Formula; System; Functional; Remark; Change in the vacuum energy level from the adsorbate-free to the adsorbate-covered surface [eV]
hydroxylated (0001) surface of α-Al2O3 with a bridging OH density of 15.3 nm⁻²; adsorbed product of the step O-H* + ZnEt2 → O-ZnEt* + C2H6, surface concentration Γ = 0.73 nm⁻²; r²SCAN on r²SCAN+rVV10 geometries; the product may have lower forms; 0.47
α-cristobalite SiO2(101) with 4.9 Q³ silanols/nm²; intact adsorbed acetylacetone (enol), surface concentration Γ = 0.61 nm⁻²; r²SCAN on r²SCAN+rVV10 geometries; -; -0.43
(100)-oriented Si0.5Ge0.5 in the 2×1 dimer reconstruction with one chemisorbed H at every dimer atom; reacted O2 (inserted into a surface Si-Si bond), surface concentration Γ = 0.82 nm⁻²; r²SCAN on r²SCAN+rVV10 geometries; "one random arrangement of the alloy; other products may be lower"; 0.14
bare AlN(10-10); intact adsorbed PH3, coverage 1.08 per nm²; r²SCAN on r²SCAN+rVV10 geometries; -; -0.72
bare Si(100), with buckled dimers (p(2×2)); reacted Pt(MeCp)Me3 (split into C8H13Pt (on Si) and CH3 (on Si)), coverage 0.85 per nm²; r²SCAN on r²SCAN+rVV10 geometries; other products may be lower; -0.95
bare a-InGaZnO4; intact adsorbed CO, surface concentration Γ = 0.86 nm⁻²; r²SCAN on r²SCAN+rVV10 geometries; "one small patch, and a learned potential made the glass; a bond of the surface opens"; 0.52
am-HfO2 with a surface OH concentration of 6.7 per nm²; intact adsorbed Hf(NMe2)4, surface concentration Γ = 0.84 nm⁻²; r²SCAN on r²SCAN+rVV10 geometries; "one small patch, and a learned potential made the glass; at best metastable, as a reacted form is lower; a bond of the surface opens"; -0.16
bare (110) face of InP; intact adsorbed MeOH, surface concentration Γ = 0.68 nm⁻²; r²SCAN on r²SCAN+rVV10 geometries; -; -0.39
β-Si3N4(0001) with 6.0 NH2 and 6.0 NH per nm²; adsorbed product of the step N-Hf(NH2)(NMe2)2* + NH3 → N-Hf(NH2)2(NMe2)* + HNMe2 (earlier: Hf(NMe2)4 binds at N-H and loses NMe2 as HNMe2, then NH3 replaces the grafted group's NMe2 with NH2, releasing HNMe2), coverage 0.67 per nm²; r²SCAN on r²SCAN+rVV10 geometries; the product may have lower forms; 0.62